Simulation summary

When I2 La2 Sn1 (R3̄m) is calculated with r2SCAN+rVV10, the exfoliation energy is 11.9 meV/Å².